Calculations on the (012) facet of CaSn$_{2}$F$_{6}$ (calcium tin fluoride) in P$\bar{1}$, no. 2 with r²SCAN+rVV10 yield a specific surface energy of 0.3 J/m2.

Calculations on Zn$_{3}$Al$_{2}$Te$_{6}$ (zinc aluminum telluride) in R3, no. 146 with r²SCAN+rVV10 yield a ΔE$_{f}$ of -0.5 eV/atom.

With r²SCAN, we obtain for the (001) surface of SrTa2Nb2O6 in P4/mmm a specific surface energy of 1.3 J/m2.

Calculations on Nb$_{5}$Cu$_{4}$Si$_{4}$ (niobium copper silicide) in I4/m, no. 87 with DFT-LDA yield a shear modulus of 111 GPa and an E of 282 GPa.

With r²SCAN, we obtain for the (101) facet of K$_{3}$Ta(O$_{2}$)$_{4}$ (potassium tetraperoxotantalate(V)) in I$\bar{4}$2m, no. 121 (remark: perhaps lowered by a distortion) a specific surface energy of 0.6 J/m2.

With optB86b-vdW, we obtain for Rb$_{2}$Pt$_{2}$Ge (rubidium platinum germanide) in Cccm, no. 66 (without spin polarization) a ρ$_{calc}$ of 8.26 g cm⁻³ and a density of states at the Fermi level of 0.406 per eV per atom.

With r²SCAN, we obtain for Fe8Al3 in R-3m a volume per atom of 12 Å³ per atom.

Calculations on the (0001) surface of La4Pt3Te in P63/mmc with r²SCAN+rVV10 yield a vacuum work function of 4.8 eV.

With HSEsol, we obtain for K$_{16}$YBi$_{7}$Cl$_{40}$ (potassium yttrium bismuth chloride) in Cm, no. 8 a theoretical E$_{g}$ (with SOC) of 3.63 eV, a ρ$_{calc}$ of 3.47 g cm⁻³ and a formation energy with respect to competing phases of 0 meV/atom.

With r²SCAN, we obtain for Be$_{15}$CrO$_{16}$ (beryllium chromium oxide) in Cm, no. 8 a shear modulus of 138 GPa and an E of 341 GPa.

With r²SCAN, we obtain for intermetallic Sr$_{3}$MgZn$_{7}$ in Cmcm, no. 63 a shear modulus of 14 GPa and an E of 38 GPa.

With r²SCANh, we obtain for La$_{24}$YIn$_{7}$O$_{48}$ (lanthanum yttrium indium oxide) in Cm, no. 8 a ΔE$_{f}$ of -3.3 eV/atom.